According to DFT-r2SCAN, a Zn atom (bonded to 4 O; 3.88 Å from the defect) at an O vacancy (charge +2; the missing O was bonded to 1 In, 1 Ga and 1 Zn; nearest metals Zn at 2.3 Å, In at 2.6 Å, Ga at 2.7 Å, Zn at 3.2 Å and In at 3.4 Å) in InGaZnO4 with an amorphous structure (remark: not checked against measurements; a learned potential made the glass; without the cell's charged background, about 0.2 eV higher per unit of positive charge; with the core hole its sign may differ) has an initial-state zinc 1s core-electron binding energy minus its mean value in the film without defects of 0.39 eV and a Zn 1s binding energy shift in the initial-state approximation, relative to the same atom without the defect of 0.12 eV.

At the DFT-r2SCAN level, a Zn atom (neighbours O at 1.96, 1.99 and 2.01 Å; H at 1.78 Å; nearest metal Zn at 2.80 Å; 1.78 Å from the defect) at an O vacancy holding one H (charge +1; as H on metal; the missing O was bonded to 1 In and 3 Zn; nearest metals In at 1.9 Å, Zn at 2.0 Å, Zn at 2.0 Å, Zn at 2.3 Å and Zn at 3.4 Å) in a-In-Zn-O (cation ratio In:Zn = 1:3) (remark: not checked against measurements; a learned potential made the glass; includes a lasting rearrangement of the glass; without the cell's charged background, about 0.2 eV higher per unit of positive charge; with the core hole its sign may differ) shows an initial-state zinc 1s core-electron binding energy minus its mean value in the film without defects of 0.56 eV and a Zn 1s binding energy shift in the initial-state approximation, relative to the same atom without the defect of 0.56 eV.